Computed values

r²SCAN+rVV10 predicts that the band of the antisymmetric C-H stretch of CH3 bonded to N (mixed with the antisymmetric C-H stretch of CH3 bonded to C; the higher in wavenumber of 2 such; 2 modes per cell) at the reacting site before the step (O)2Hf(NEtMe)2* + H2O → (O)2Hf(NEtMe)(OH)* + HNEtMe (earlier: Hf(NEtMe)4 binds at O-H and loses NEtMe as HNEtMe, then the grafted group loses NEtMe as HNEtMe to another O-H) on amorphous SiO2 with a surface OH density of 4.1 nm⁻² (in-plane cell area of 1.5 nm²) (remark: not checked against measurements; one small patch, and a learned potential made the glass) has an out-of-plane IR intensity per cell of 10 km/mol.